DFT results

With LAK ΔSCF on r2SCAN geometries, we obtain for a Zn atom (neighbours O at 1.91, 1.94, 2.00 and 2.03 Å; nearest metal Ga at 2.90 Å; 2.27 Å from the defect) at an O vacancy (charge +2; the missing O was bonded to 1 In and 2 Zn; nearest metals Zn at 2.2 Å, Zn at 2.3 Å, In at 2.4 Å, Zn at 3.1 Å and In at 3.1 Å) in amorphous In-Ga-Zn oxide (In:Ga:Zn = 2:1:3) (remark: not checked against measurements; a learned potential made the glass; without the cell's charged background, about 0.2 eV higher per unit of positive charge) a XPS chemical shift ΔEb of the Zn 2p level relative to its mean in the defect-free film of 0.12 eV.
With rev-vdW-DF2, we obtain for the formation of CH3CH(CH3)OH* and Ti(NH)* from Ti(CH3CH(CH3)O)(NH)* and H* on the N/Ti-terminated (100) facet of TiN (remark: this method missed its lab check; the saddle is only one stage's, and another may be higher; DFT didn't follow the whole path) an ETS − EIS, with the reactants adsorbed separately as the initial state of 2.04 eV.
Calculations on a free-standing 1 nm diameter [100] nanowire of CuAl2 [I4/mcm] (33 atoms per repeat, as Al22Cu11, 300 K, current along the wire, by projection on atomic spheres) with DFT-r2SCAN (remark: partly reconstructed from the ideal cut) yield a proportion of the total ballistic conductance G_bal on atoms with reduced coordination of 68.0 %.
Calculations on the dissociation of adsorbed WOF3 into adsorbed WOF2 and F on W(110) with harmonic transition-state theory on RPBE//rev-vdW-DF2 yield a 200 °C forward rate constant, log10(k/s⁻¹) of 5.0, a 300 °C forward rate constant, log10(k/s⁻¹) of 6.4, a 400 °C forward rate constant, log10(k/s⁻¹) of 7.4 and a common logarithm of the rate constant of the back reaction in s⁻¹ per site, at 300 °C and unit coverages of 6.9.